Calculated properties

| Formula | Symmetry | Theory | Remark | Result |
|---|---|---|---|---|
| CoMn2V | P4/mmm, no. 123 | DFT (r2SCAN) | - | ε1 at 633 nm 12; Im(ε) at 633 nm 21 |
| NiPdZnAl | P4mm | DFT (r2SCAN) | - | Drude plasma frequency 6.55 eV; r.m.s. Fermi speed 7.22 ×10⁵ m/s; ρ0 × λ 8.54 ×10⁻¹⁶ Ω m²; lowest plasma frequency ωp 6.36 eV; maximum Drude plasma frequency 6.90 eV; figure of merit ρλ along the optimal transport axis 8.52 ×10⁻¹⁶ Ω m² |
| Cr4GaZnS8 | F-43m, no. 216 | DFT (r2SCAN) | - | unscreened Drude ħω_p 2.30 eV; position of the lowest plasmon resonance 20.26 eV; absorptance averaged over the solar spectrum in the opaque limit 74 %; VLT (10 nm film) 58 %; average interband ε₂ between 800 and 2500 nm 2.0 |
| CuCrZrS4 | Imma | DFT (r2SCAN) | - | band gap pressure coefficient -24.6 meV/GPa; theoretical bandgap volume deformation potential αV 2.21 eV; theoretical direct band gap deformation potential ∂Eg,dir/∂ln V 2.21 eV; logarithmic volume derivative of the magnetic moment 0.43; bulk modulus under hydrostatic loading 89.8 GPa |
| Pt4NiV | Cmmm, no. 65 | DFT (r2SCAN) | - | bulk modulus K 250 GPa |
| PrSiAs3 | Pna2_1, no. 33 | hybrid DFT (HSE06) | 4f levels left out | theoretical band gap Eg 0.00 eV |
| PtP2O6 | Pmna, no. 53 | DFT (r2SCAN) | - | electric field gradient Vzz at P -6.00 ×10²¹ V/m²; asymmetry parameter of the electric field gradient at P 0.87 |
| ZnCoO3 | P-1 | r²SCAN+U | - | ⟨μ_spin(Co)⟩ including induced moments 1 μB |